{"formula": "BN", "sg": "F-43m", "case": "C on N's site next to S on N's site, in its lowest form at each charge", "xc": "DD-r2SCAN", "remark": "not checked against measurements", "lowest principal value of the elastic dipole (positive if it expands the crystal) (charge 0) [eV]": 27.4, "middle principal value of the elastic dipole (positive if it expands the crystal) (charge 0) [eV]": 28.1, "highest principal value of the elastic dipole (positive if it expands the crystal) (charge 0) [eV]": 28.4}